| Crystal | Space group | Case | Functional | Ionisation energy [eV] |
|---|---|---|---|---|
| HfGeO4 (hafnium germanate) | Cmmm, No. 65 | (100) slab, 9.9 Å thin film | DFT-r2SCAN | 7.96 |